formula  space group  system  method  remark  result
triclinic SnPb$_7$Si$_4$ (tin lead silicide)  P1  -  MACE-MPA-0 (machine-learned potential)  -  V/N 31.3 Å³/atom
Zr2CO  R-3m  at 6 GPa  DFT (r2SCAN)  -  ρ$_{0λ}$ within the basal plane 9.138 10⁻¹⁶ Ω m²; ρ$_0$ × λ (∥ c) 27.50 10⁻¹⁶ Ω m²
RuCuAl4  P4/mcc  -  DFT (r2SCAN)  doubtful  B$_0$ 114 GPa
tetragonal ordered AlAs$_{0.25}$Sb$_{0.75}$  P$\bar{4}$m2  under uniaxial strain of -2% in the [100] direction  PET-MAD-S 1.6 (machine-learned potential)  -  V/N 27.5 Å³/atom